Compound	Symmetry	Method	V/N [Å^3/atom]
BaMgO$_{2}$	P3$_{1}$21, trigonal	r2SCAN	17.0
CuNiMnO4	Imma	r²SCAN+U	10.1
CuCd$_{2}$AlTe$_{4}$	I-4, tetragonal	r²SCAN+rVV10	30.5
MgCu2-type LaAl$_{2}$	-	r²SCAN+rVV10	22.2
TaRh$_{6}$In$_{5}$	Cmmm, orthorhombic	r2SCAN	16.4
Ca$_{2}$GeSiN$_{4}$	Pc, monoclinic	r2SCAN	12.8
Lu$_{5}$Ge$_{3}$	P6$_{3}$/mcm, hexagonal	r2SCAN	22.8
Al2C	P63/mmc	r2SCAN	13.1
CeCoAl4Si2	P4/mmm	r2SCAN	17.0
TiGeO$_{4}$	P-42$_{1}$m, tetragonal	HSE06	9.8
LaNi$_{4}$Rh	Cmmm, orthorhombic	r2SCAN	14.7
MgNiO$_{2}$	P4/mmm, tetragonal	r²SCAN+U	9.2
Cs3Bi	Fm-3m	r²SCAN+rVV10	49.0
GaNaTe2	I4/mcm, tetragonal	HSE06	29.0
HfBeBi	P4/nmm, tetragonal	r²SCAN+rVV10	20.1
Sc$_{5}$Si$_{3}$	P6$_{3}$/mcm, hexagonal	r2SCAN	19.6